adsorbed Ta atom on the Si-terminated TaSi2(10-12) surface precovered with 5.2 Cl atoms/nm², A = 1.53 nm²
functional: optB88-vdW//rev-vdW-DF2
remark: the same calculation in rev-vdW-DF2 missed its lab check on clean surfaces; the surface itself rearranges
ΔE_form vs. Ta(s): 1.38 eV
ΔE_ads relative to the clean surface (positive = weaker adsorption): 0.43 eV

monoclinic Ga2O3, complex of a S substitutional on O and a C substitutional on O (S_O–C_O), charge +1, spin 1/2, on the O site with 3 Ga at a mean 1.91 Å and the O site with 3 Ga at a mean 1.91 Å, about C1 symmetry, nucleus: Ga with 3 O at 1.80 to 1.82 Å and 1 S at 2.23 Å, 3.14 Å from the atom with the most spin
functional: DD-PBE0 on HSE06 geometries
remark: this charge is never the stable one; the isotropic part lacks core polarization
gallium-69 contact hyperfine constant: 35.3 MHz
⁶⁹Ga anisotropic hyperfine parameter b (A∥ = a + 2b): 3.38 MHz

bare Co(0001) surface, surface Co atom (bonded to 9 Co, and to Ti of the adsorbate; 0.1 Å below the adsorbate-free surface's top heavy atom) beside the adsorbed product of the step TiCl4 → TiCl3* + Cl*, at a coverage of 1.19/nm²
functional: RPBE ΔSCF on r²SCAN+rVV10 geometries
remark: its lab check passed, but had no case like this; its calibration, in a metal, may not carry over; the product may have lower forms; about the mean of a spin-split line
EB(Co 2p3/2) (EF = 0, calibrated to one experimental line): 778.51 eV

fluorinated monoclinic HfO2(-111), with 18.3 F per nm², surface Hf atom (bonded to 4 F and 4 O; 2.2 Å below the adsorbate-free surface's top heavy atom) beside intact adsorbed CF3COOH, coverage 0.76 per nm²
functional: PBEsol ΔSCF on r²SCAN+rVV10 geometries
remark: its lab check passed, but had no case like this; the surface is metastable, as it has a lower form; a bond of the surface opens; less sure for a transition metal in a compound
Hf 4f7/2 binding energy shift relative to the substrate peak: 0.91 eV

3C-SiC [F-43m], Mo on Si's site, net spin 1 μB at charge +1 and 2 μB at charge 0
functional: HISS
remark: such values missed their lab check
relaxation energy in charge state +1, from the equilibrium geometry of charge state 0: 0.36 eV
Huang–Rhys S of the final charge state +1 after a vertical transition at the geometry of charge state 0: 4.2
effective phonon energy at charge +1, +1/0 configuration coordinate: 80 meV
relaxation energy in charge state 0, from the equilibrium geometry of charge state +1: 0.37 eV
Huang–Rhys S of the final charge state 0 after a vertical transition at the geometry of charge state +1: 4.2
effective phonon energy at charge 0, +1/0 configuration coordinate: 80 meV

bare Si(100), with buckled dimers (p(2×2)), one impact of a neutral 25 eV Ar atom, incident at 55° from the normal, on a line that passes 0.80 Å from Si at the top and 1.31 Å from Si 1.4 Å below the top, slab at 0 K
functional: r²SCAN molecular dynamics
remark: one trajectory, not a mean
maximum depth d_max of Ar below the topmost host atom (negative above it): -1.01 Å
r_min(projectile–Si) over the trajectory: 1.63 Å
maximum Si recoil energy in the slab: 9.98 eV

Si0.5Ge0.5(100) with OH at each dimer's Si site and H at its Ge site, arranged on alternate sides of the dimer row, band of the bend of GeH bonded to three Si (2 modes per cell) at the reacting site after the step O-H* + MoO2Cl2 → O-MoO2Cl* + HCl, simulation cell of 1.2 nm²
functional: DFT (PBEsol)
remark: not checked against measurements; one random arrangement of the alloy; the product may have lower forms; rough, from few k-points
integrated IR absorption intensity per cell, summed over both in-plane polarisations: 590 km/mol

amorphous In-Ga-Zn oxide (In:Ga:Zn = 2:3:1), Zn atom (bonded to 4 O at 1.89 to 2.14 Å), defect-free, quenched sample 8
functional: r2SCAN meta-GGA
remark: such values missed their lab check; a learned potential made the glass
⁶⁷Zn C_Q: 26.1 MHz
quadrupolar asymmetry: 0.69

polar o-Hf0.5Zr0.5O2 with 6.25% of the cations replaced by Tb and 1.56% of the O sites left vacant as compensation, zero stress, one Hf15Zr15Tb2O63 special quasirandom structure (SQS)
functional: DFT (PBEsol)
remark: not checked against measurements
cell parameter a: 5.258 Å
lattice constant b: 5.052 Å
c-axis lattice parameter: 5.086 Å

ZnInGaO4 [R3m], Zr substitutional on Ga (Zr_Ga), modeled as ordered, q = +1 defects at 1E20/cm³, no phonon scattering by electrons or holes
functional: HSE06 (partly with r²SCAN force constants) + T-matrix and Boltzmann transport
remark: the same calculation in r2SCAN missed its lab check on dopants that give free carriers; the defect's scattering is probably a little low; the real, disordered material conducts heat much less well
mean phonon-defect scattering rate τ⁻¹ at 0.5 THz from the force-constant perturbation VK alone: 0.0043 ns⁻¹

outward hopping of atomic nitrogen at Si-terminated tetragonal WSi2(112), least strongly bound atom of the N adlayer (4.8 nm⁻², 4 per cell), from its lowest-energy site within 2.15 Å below the surface to its lowest-energy adsorption site, other adatoms remaining on the surface
functional: r²SCAN+rVV10 + harmonic transition-state theory on rescaled rev-vdW-DF2 geometries and vibrations
remark: not checked against measurements; the saddle leads to a state with a displaced host atom
log10 k (k in s⁻¹) at 200 °C: 10.0
log10 k (k in s⁻¹) at 300 °C: 10.5
log10 k (k in s⁻¹) at 400 °C: 10.9

single interstitial Ru atom in a-GeO2, defect charge +1, ensemble average over cells
functional: PBEsol on r²SCAN geometries
remark: not checked against measurements; a learned potential made the glass; an electronic state is unsure
migration energy barrier to a distance of 10 Å, referenced to the lowest site: 1.98 eV

amorphous oxide of Ga and Zn in the atomic ratio 1:1, O atom (bonded to 1 Ga and 3 Zn; 2.78 Å from the defect) at an O vacancy (charge +2; the missing O was bonded to 2 Ga and 2 Zn; nearest metals Ga at 1.9 Å, Zn at 2.2 Å, Zn at 2.3 Å, Ga at 3.3 Å and Zn at 3.6 Å)
functional: r2SCAN meta-GGA
remark: not checked against measurements; a learned potential made the glass; includes a lasting rearrangement of the glass; without the cell's charged background, about 0.2 eV higher per unit of positive charge; with the core hole its sign may differ
O 1s binding energy shift without final-state effects, relative to the O average in the defect-free film: 0.02 eV
initial-state O 1s core-level binding energy shift relative to the same atom in the defect-free structure: -0.10 eV

zinc-blende GaAs, Ta substitutional on Ga (Ta_Ga), charge +1, spin 1/2, about D2d symmetry, nucleus: As with 4 Ga at 2.44 to 2.46 Å, 6.2 Å from the atom with the most spin, mean of 8 alike
functional: HSE06 hybrid DFT
remark: the isotropic part lacks core polarization; in a test radical the isotropic part was over 25% off the all-electron value
⁷⁵As isotropic hyperfine coupling constant a_iso: 5.79 MHz
⁷⁵As anisotropic hyperfine constant b (A∥ = a + 2b): 0.64 MHz

acetylacetone (enol) adsorbed on GaN(10-10), with one F on each top Ga and one H on each top N, coverage 1.01 × 10¹⁴ cm⁻², molecular state
functional: r²SCAN+rVV10
remark: not checked against measurements
adsorption energy (negative if bound): -0.88 eV

O vacancy in amorphous In–Zn–O with a cation ratio In:Zn of 1:2, averaged over sites
functional: HISS + transition-state theory with r²SCAN prefactors
remark: a learned potential made the glass; not checked against measurements
base-10 logarithm of the transition-state-theory rate (per second) for the lowest-barrier vacancy hop, q = +2, 100 °C: 5.7
base-10 logarithm of the transition-state-theory rate (per second) for the lowest-barrier vacancy hop, q = +2, 250 °C: 7.9
base-10 logarithm of the transition-state-theory rate (per second) for the lowest-barrier vacancy hop, q = +2, 400 °C: 9.0

bare RuAl(110), surface Al atom (bonded to 6 Ru and 2 Al, and to Ru of the adsorbate; 0.1 Å below the adsorbate-free surface's top heavy atom; one of 2 alike) beside intact adsorbed RuCp2, coverage 1.00 per nm²
functional: RPBE ΔSCF on r²SCAN+rVV10 geometries
remark: its lab check passed, but had no case like this; partly dissociated, with a bond stretched by over 18%; its calibration, in a metal, may not carry over; at best metastable, as a reacted form is lower
EB(Al 2p3/2) (EF = 0, calibrated to one experimental line): 71.81 eV

β-Si3N4(0001) (NH2: 6.0 nm⁻², NH: 6.0 nm⁻²), band of the rock of CH3 bonded to C (mixed with the rock of CH2 bonded to C and Ru; the lower in wavenumber of 2 such; 2 modes per cell) at the reacting site after the step Ru(dmbd)(CO)3 → Ru(dmbd)(CO)2* + CO (dmbd = 2,3-dimethylbutadiene), simulation cell of 1.5 nm²
functional: r²SCAN+rVV10
remark: not checked against measurements; the product may have lower forms
IR intensity per cell with the field normal to the surface: 1.5 km/mol

amorphous oxide of In and Zn in the atomic ratio 1:1, O atom (bonded to 1 In and 2 Zn; 3.08 Å from the defect) at an O vacancy holding one H (charge +1; as H on metal; the missing O was bonded to 1 In and 3 Zn; nearest metals In at 1.8 Å, Zn at 2.1 Å, Zn at 2.3 Å, Zn at 3.1 Å and Zn at 3.3 Å)
functional: r2SCAN meta-GGA
remark: such values missed their lab check; a learned potential made the glass; includes a lasting rearrangement of the glass
¹⁷O NMR quadrupolar coupling parameter C_Q: 2.75 MHz
quadrupolar asymmetry: 0.47

surface reaction Hf(NH3)Br3_ads → Hf(NH3)Br2_ads + Br_ads on HfN(100), Hf/N termination
functional: RPBE//rev-vdW-DF2
intrinsic activation energy of the surface step, from the adsorbed reactant: 0.27 eV

an O vacancy with added NH near the interface of amorphous SiO2 on amorphous InGaZnO4, 1.6 Å into the amorphous SiO2 from interface 1
functional: HISS
remark: one site in one model; not checked against measurements
E_pass (N2 and H2 molecular references, < 0 if exothermic) at EF = E_midgap of amorphous InGaZnO4: 0.27 eV
E_pass for NH3 passivation with H2 evolution, negative if exothermic, EF = midgap of amorphous InGaZnO4: 1.49 eV

the reaction MoH(Cp)* → Mo(Cp)* + H* on Mo/Si-terminated tetragonal MoSi2(110)
functional: harmonic transition-state theory on r²SCAN+rVV10//rev-vdW-DF2
remark: the same calculation in rev-vdW-DF2 missed its lab check on barriers
log10 of the forward rate constant in s⁻¹ at 200 °C: 4.9
log10 of the forward rate constant in s⁻¹ at 300 °C: 6.6
log10 of the forward rate constant in s⁻¹ at 400 °C: 7.9
log10 of the reverse rate constant in s⁻¹ at 300 °C, per site at unit coverages: 13.1

diffusion of the interstitial N along the coincidence interface of NiAl(110) with Si-terminated 3C-SiC(111), 10:14 coincidence cell, rotation angle 10.9°, SiC strained by 1.4% and -0.6%
functional: r2SCAN meta-GGA
remark: this method missed its lab check; an idealized interface
migration barrier Em, [001] direction: 2.66 eV
migration barrier Em, [1-10] direction: 2.64 eV
excess migration barrier over bulk for the easiest direction: 2.10 eV
migration barrier in the easiest direction minus the bulk's, plus the segregation energy: -0.83 eV

IrF6* + B* → IrF5* + BF* step on the (100) surface of Ir
functional: RPBE//rev-vdW-DF2
remark: this method puts whole depositions too far uphill
ΔE_rxn (species adsorbed separately): -2.57 eV

SiHF2* → SiHF* + F* on Si-terminated ZrSi2(021) (c < a < b)
functional: harmonic transition-state theory on r²SCAN+rVV10//rev-vdW-DF2
remark: the same calculation in rev-vdW-DF2 missed its lab check on barriers
log10 of the forward rate constant in s⁻¹ at 200 °C: 1.1
log10 of the forward rate constant in s⁻¹ at 300 °C: 3.1
log10 of the forward rate constant in s⁻¹ at 400 °C: 4.5
log10 of the reverse rate constant in s⁻¹ at 300 °C, per site at unit coverages: 2.3

wurtzite CdSe (P63mc) with Al on 6.25% of the Cd sites (1.1×10²¹ cm⁻³), periodic array of neutral dopants, at the undoped r2SCAN+rVV10 lattice, no spin-orbit coupling
functional: r2SCAN meta-GGA
remark: the same calculation in HSE06 missed its lab check
Moss–Burstein shift from rigid-band filling of the pure host to the same electron concentration: 1.556 eV
m*_opt (undoped host, rigid bands, same electron concentration): 0.470 m_0
unscreened intraband plasma energy ħω_p of the dopant-free host with the Fermi level rigidly shifted to the same electron density: 1.80 eV

cubic Y2O3 [Ia-3], complex of interstitial O and a Hf substitutional on Y (O_i–Hf_Y), charge +1, on the Y site with 6 O at 2.25 to 2.33 Å, atom: O with 1 O at 1.49 Å, 1 Hf at 2.13 Å and 2 Y at 2.28 to 2.45 Å, part of the defect
functional: PBEsol ΔSCF on r²SCAN geometries
remark: such values missed their lab check
O 1s core-level shift relative to the perfect crystal: 3.08 eV

rutile GeO2, Rh substitutional on Ge (Rh_Ge), most favourable atomic arrangement for each defect charge
functional: DD-r²SCAN
remark: not checked against measurements
trace of the relaxation volume tensor for q = -1, EF at the VBM: 5.5 Å³
Ω_rel for q = -1 with EF at the conduction-band minimum: -2.9 Å³
dE_f/dε_∥ ((001) biaxial strain, tension positive, charge state -1, EF = E_VBM): -85 meV/%
formation energy change per unit tensile strain under [100] uniaxial stress, q = -1, EF at the valence band maximum: -22 meV/%

Si2Cl6* → SiCl2SiCl3* + Cl* on the Si-terminated C54 TiSi2(111) surface with 8.8 Cl/nm² preadsorbed, A = 1.36 nm²
functional: r²SCAN+rVV10//rev-vdW-DF2
remark: the same calculation in rev-vdW-DF2 missed its lab check on clean surfaces' barriers; the layer has a lower arrangement that the search missed; the surface itself rearranges; counts from the reactant's rearranged layer; the search may have missed a lower arrangement of the layer; may include a further rebuilding of the surface; it binds differently on the clean surface
coverage-induced shift of the transition-state energy from its clean-surface value, both relative to the gas phase: 1.62 eV

AlN:Li,Hf (2.08 and 4.17 cat%, respectively), layered hexagonal structure with the layers fixed flat, zero stress, one Al45Hf2LiN48 special quasirandom structure (SQS)
functional: DFT (PBEsol)
remark: not checked against measurements
energy relative to the wurtzite phase: 142.8 meV per formula unit

silver at a Σ13 (431)[-111] symmetrical tilt grain boundary in body-centered cubic molybdenum, substitutional at Mo site, 0.99 solute atoms/nm²
functional: r²SCAN + Landauer transport
remark: this method missed its lab check on pure metals' clean boundaries; may not be converged
RA_doped − RA_clean: 0.036 fΩ m²
resistance–area product (RA): 0.847 fΩ m²
mean reflection coefficient for electrons: 50.1 %
Landauer–Büttiker conductance per unit area: 0.5918 ×10¹⁵ S/m²

bare Rh(111) surface, Cl atom (in Cl2Si; bonded to Si, and to Rh of the surface) of reacted SiHCl3 (split into Cl2Si (on Rh), H (on Rh) and Cl (on Rh)), at a coverage of 1.01/nm²
functional: r²SCAN+rVV10
remark: other products may be lower
chlorine–silicon bond length: 2.16 Å
r(Cl_ads–Rh_surf): 2.52 Å
vertical distance above the highest heavy atom of the adsorbate-free surface: 2.6 Å